Calculated properties

VASP (PBE) gives Pd on Rh(100), at 300 K and 0.01 ML/s a terrace migration barrier of 0.694 eV, a step-down diffusion barrier of 0.729 eV, a base-10 logarithm of the areal density of islands in cm⁻² of 13.11, a relative exposed seed area (1 ML deposited) of 27.3 % and an atoms incorporated in the seed via site exchange of 0.0 %.
VASP (PBE) predicts that Au on the Pd(100) seed (0.1 ML/s deposition at 350 K) has a terrace migration barrier of 0.601 eV, a step-down diffusion barrier of 0.497 eV, a base-10 logarithm of the areal density of islands in cm⁻² of 12.55, a relative exposed seed area (1 ML deposited) of 2.57 % and an atoms incorporated in the seed via site exchange of 0.0 %.
DFT (PBE) predicts that Pd(100) strained by −2% and exposed to Cu at a flux of 0.65 ML/s at 470 K has a terrace migration barrier of 0.634 eV and a step-down diffusion barrier of 0.487 eV.
VASP (PBE) predicts that a homoepitaxial Pd(100) film grown at 560 K and 0.2 ML/s has a terrace migration barrier of 0.737 eV, a base-10 logarithm of the areal density of islands in cm⁻² of 11.82, a relative exposed seed area (1 ML deposited) of 4.94 % and an atoms incorporated in the seed via site exchange of 0.0 %.
DFT (PBE) gives a homoepitaxial Rh(100) film grown at 670 K and 1.2 ML/s a terrace migration barrier of 0.912 eV and a step-down diffusion barrier of 1.21 eV.